First-principles data

## clean C54 TiSi$_2$(001) versus amorphous SiO$_2$ with 4.1 OH groups per nm², initial uptake of MoCl5 after the inhibitor trimethoxy(propyl)silane (100 Pa; a layer with a one-molecule gap in each cell wherever it stays), precursor at 10 Pa
transition-state theory on rev-vdW-DF2//r2SCAN+rVV10 (no better than guessing on published processes) results
remark: this method missed its lab check on sticking probabilities; first steps on ideal surfaces, not a film's selectivity; one patch of a glass that a learned potential made; the slab has a lower form; this approach missed its lab check on selectivity; uptake on SiO2 may be too low; uptake on TiSi2(001) is rough
log10 of the uptake rate on TiSi2(001) over that on SiO2 (250 °C): 2.0
log10 of the uptake rate on TiSi2(001) over that on SiO2 (400 °C): 2.5
log10 of the uptake rate on TiSi2(001) over that on SiO2 (550 °C): 2.8